DFT results

When orthorhombic Ba3Pd4Bi4 in Pmmm, #47 is calculated with r2SCAN+rVV10, the resistivity times mean free path along worst axis is 31.8 ×10⁻¹⁶ Ω m². When CaNi3B2 in P6422 is calculated with r²SCAN, the quadrupole coupling size (B) is 0.574 MHz and the highest NQR line (B) is 0.291 MHz. We ran r2SCAN+U on Na3LiMo2O6 in P-1 and found that its calculated band gap is 1.69 eV. We ran r2SCAN+rVV10 on tetragonal Rb3Tl2Cl3F2 in I4/mmm, #139 and found that its electron mass (in the ab plane) is 0.85 m_e.